Computed values

Task: estimate the r²SCAN result for ScHfAg in Cmcm.
Answer: bare plasma frequency ωpl 3.18 eV, vF,rms 3.17 ×10⁵ m/s, bulk resistivity × electron mean free path 17.0 ×10⁻¹⁶ Ω m², lowest plasma frequency ωp 2.32 eV, ħω_p (max) 3.57 eV and resistivity × MFP along the best axis 13.0 ×10⁻¹⁶ Ω m²

Task: estimate the r²SCAN+rVV10 result for Gd2SnI2 in P-3m1.
Answer: Sn 5p electron count per atom (filled states) 3.2, occupied Sn 5p band center relative to the valence band maximum -1.25 eV, I 5p electron count per atom (filled states) 5.3 and occupied I 5p band center relative to the valence band maximum -3.84 eV

Task: estimate the r²SCAN result for La2CuAg3 in Fmmm.
Answer: partial DOS of La 5d states at EF per eV and La atom 1.15, partial DOS of La 4f states at EF per eV and La atom 0.14, partial DOS of Cu 3d states at EF per eV and Cu atom 0.064 and partial DOS of Ag 4d states at EF per eV and Ag atom 0.038

Q: What does r²SCAN give for Sc2InGa2 in P4/mbm?
A: The Sc 3d electron count per atom (filled states) is 1.8, the EF-referenced center of mass of the occupied Sc 3d partial DOS is -1.56 eV, the In 5s electron count per atom (filled states) is 1.0, the EF-referenced center of mass of the occupied In 5s partial DOS is -6.38 eV, the In 5p electron count per atom (filled states) is 2.3 and the EF-referenced center of mass of the occupied In 5p partial DOS is -3.14 eV.

Task: estimate the HSE06 result for Fr2TaBr6 in Fm-3m.
Answer: largest absolute integrated magnetization in any Ta atomic sphere 0.62 μB

Task: estimate the r²SCAN+rVV10 result for KNaSnBr6 in P-31c.
Answer: cell volume per atom 33.8 Å3/atom

Task: estimate the r²SCAN+rVV10 result for Sn6P2TeSe3 in C2/m.
Answer: unscreened plasma energy of the conduction electrons 4.48 eV, unscreened plasma energy (minimum over polarisation directions) 4.08 eV, energy of the lowest-lying plasmon 0.99 eV, transparency bandwidth above the plasmon resonance 0.00 eV, opaque-surface solar absorptance α_sol 38 % and visible light transmittance of a 10 nm film 8 %

Q: What does r²SCAN give for Sr4Al6O12Se in I-43m?
A: The size of the Al NMR quadrupolar coupling CQ is 4.28 MHz, the highest-frequency Al NQR line is 1.28 MHz, the O-site Vzz is 2.28 ×10²¹ V/m², the O quadrupolar asymmetry parameter ηQ is 0.65, the size of the O NMR quadrupolar coupling CQ is 1.41 MHz and the highest-frequency O NQR line is 0.397 MHz.

Q: What does r²SCAN give for Ag2Cr2USe6 in C2/m?
A: The Cr–Se nearest-neighbor distance is 2.56 Å, the Ag–Se nearest-neighbor distance is 2.70 Å and the U–Se nearest-neighbor distance is 2.82 Å.

Q: What does r²SCAN+rVV10 give for (N2H6)Br2·2H2O in P21/c?
A: The ΔHf is -0.66 eV per atom.

Task: estimate the r²SCAN result for kröhnkite-type Na2Cd(SO4)2·2H2O.
Answer: first-order pressure coefficient of the electronic gap 100 meV/GPa, calculated change in band gap per unit volumetric strain -4.16 eV, calculated change in the smallest direct energy gap per unit volumetric strain -4.75 eV and bulk modulus of elasticity 41.5 GPa

Q: What does r²SCAN give for Ca3Ni6PdPt2 in R-3m?
A: The calculated VBM–CBM gap is 0.00 eV.

Task: estimate the r²SCAN result for Cu2RhO2(SeO4) in C2/c.
Answer: log-log slope of magnetic moment versus volume 0.38 and bulk modulus of elasticity 136 GPa

Task: estimate the r²SCAN+rVV10 result for La2SiAs in Cmcm.
Answer: product of resistivity and electron mean free path along the least favourable axis 62.3 ×10⁻¹⁶ Ω m²

Q: What does r²SCAN give for Na2LiMnAs2 in Ibam?
A: The average partial charge on sodium by Bader partitioning is 0.82 e, the average partial charge on lithium by Bader partitioning is 0.86 e, the average partial charge on manganese by Bader partitioning is 0.77 e and the average partial charge on arsenic by Bader partitioning is -1.63 e.

Q: What does r²SCAN + spin-orbit coupling give for RbHCl2 in R-3m?
A: The spin-orbit-induced spin splitting in the valence band is 0.00 meV, the valence-band spin-splitting constant is 0.00 eV Å, the conduction band spin-splitting energy is 0.00 meV and the spin-splitting coefficient α for conduction electrons is 0.00 eV Å.

Q: What does r²SCAN give for ScTiRh2 in P4/mmm?
A: The Sc 3d electron count per atom (filled states) is 1.8, the EF-referenced center of mass of the occupied Sc 3d partial DOS is -3.10 eV, the Ti 3d electron count per atom (filled states) is 2.7, the EF-referenced center of mass of the occupied Ti 3d partial DOS is -2.68 eV, the Rh 4d electron count per atom (filled states) is 8.4 and the EF-referenced center of mass of the occupied Rh 4d partial DOS is -3.34 eV.

Q: What does r²SCAN give for Pd9Pt2Bi in P4/mmm?
A: The D(EF) is 1.00 per eV per atom.

Q: What does r²SCAN give for La6GaGe2 in Immm?
A: The average partial charge on lanthanum by Bader partitioning is 0.84 e, the average partial charge on gallium by Bader partitioning is -1.88 e and the average partial charge on germanium by Bader partitioning is -1.58 e.

Task: estimate the r²SCAN result for LaNbRuGe2 in I-4m2.
Answer: ΔHf -0.62 eV per atom

Q: What does r²SCAN give for BaHfGeO5 in C2/c?
A: The me* along b is 0.43 mₑ, the electron effective mass along a direction 15° from [101] is 0.44 mₑ and the electron effective mass along a direction 11° from [10−1] is 0.61 mₑ.

Task: estimate the r²SCAN result for NaLiPu2S4 in Cmcm.
Answer: ΔHf -1.88 eV per atom

Q: What does r²SCAN+U shifted to the HSE06 gap give for Ba2LuWO6 in R-3m?
A: The refractive index n (λ → ∞) is 2.30, the optical dielectric constant is 5.31, the refractive index n (λ = 589 nm) is 2.01, the long-wavelength refractive-index anisotropy is 0.081, the Δn at 589 nm is 0.241 and the direct absorption onset at α = 1 μm⁻¹ is 1.32 eV.

Q: What does r²SCAN give for WCo6Al5 in Cmmm?
A: The Co–Al nearest-neighbor distance is 2.47 Å and the W–Co nearest-neighbor distance is 2.47 Å.

Task: estimate the r²SCAN result for Pt2ZnAl3 in Pmc21.
Answer: Pt 5d electron count per atom (filled states) 9.1, EF-referenced center of mass of the occupied Pt 5d partial DOS -4.47 eV, Zn 3d electron count per atom (filled states) 10, EF-referenced center of mass of the occupied Zn 3d partial DOS -7.78 eV, Al 3p electron count per atom (filled states) 2.3 and EF-referenced center of mass of the occupied Al 3p partial DOS -4.60 eV

Q: What does r²SCAN give for AuScGeS3 in Cmcm?
A: The electron DOS mass mde is 1.3 mₑ, the effective density of states in the conduction band at 300 K is 3.7e+19 per cm³, the ΔE to next CB is 0.00 eV, the hole effective mass is 0.36 mₑ, the valence band DOS mass is 0.48 mₑ and the effective DOS Nv (T = 300 K) is 8.2e+18 per cm³.

Q: What does r²SCAN give for Nb2V4Ga3N3 in C2/c?
A: The V–N nearest-neighbor distance is 1.98 Å, the Nb–N nearest-neighbor distance is 2.18 Å and the NN Ga–Ga separation is 2.63 Å.

Task: estimate the r²SCAN+U result for Mg14CoMnO16 in P4/mmm.
Answer: G 125 GPa, Young's modulus 300 GPa, Poisson's ratio (μ) 0.20, theoretical density 3.90 g/cc, bulk modulus of elasticity 168 GPa and universal anisotropy 0.16

Q: What does r²SCAN give for Ba2As2O7 in P-1?
A: The stiffness matrix element C45 is 1.3 GPa, the stiffness matrix element C46 is 2.4 GPa and the stiffness matrix element C56 is 4.8 GPa.

Task: estimate the r²SCAN result for Rb2Pd3US6 in Fmmm.
Answer: hole effective mass along the c axis 2.9 mₑ, mh* along b 3.1 mₑ and mh* along a 3.4 mₑ

Task: estimate the r²SCAN+U+rVV10 shifted to the HSE06 gap result for Ge2VF8 in P-1.
Answer: refractive index (589 nm, nearly ⊥ bc plane) 1.68, refractive index at 589 nm in a direction 13° from the b axis 1.82 and refractive index at 589 nm at 7° to the c axis 1.86

Task: estimate the r²SCAN result for PbLaPaO2 in I4mm.
Answer: electronic density of states N(EF) with SO coupling 0.76 per eV per atom